Calculated properties

Compound & Space group & System & Theory & Remark & Result \\
\hline
Na4PbO4 & P-1 & - & PBE+D3(BJ) & - & effective mass of electrons 0.38 m₀ \\
ordered Ge0.5Si2.5N4 & I-4 & +1.5% biaxial strain in the (100) plane & GFN1-xTB (tight binding) & - & cell volume per atom 10.8 Å^3/atom \\
TaSbO5 & I4mm & - & AM05 & doubtful & harmonic mean of the directional hole effective masses 1.470 m₀ \\
hcp Ag & P63/mmc & - & PBEsol+SOC & - & density of states within about 0.2 eV of the Fermi energy 0.289 states/eV per atom; Fermi velocity averaged over the Fermi surface 13.17 10⁵ m/s \\